DFT results

SrMgRh2Ge2 [P4mm] was studied in DFT-r2SCAN, where its color coordinate L* equals 75, its CIELAB a* equals -1, its CIELAB b* equals 1 and its C* (CIELAB color) equals 1.
Within DFT-r2SCAN, ZnRh2Mn [#225] is found to have a color coordinate L* of 79, a CIELAB a* of 2, a CIELAB b* of 2 and a C* (CIELAB color) of 2.
Within DFT-r2SCAN, Sr2Cu4Zn3Ga [P-4m2] is found to have a color coordinate L* of 90, a CIELAB a* of -1, a CIELAB b* of 3 and a C* (CIELAB color) of 3.
Within DFT-r2SCAN, Nb6C2N [#164] is found to have a color coordinate L* of 78, a CIELAB a* of 0.00, a CIELAB b* of 3 and a C* (CIELAB color) of 3.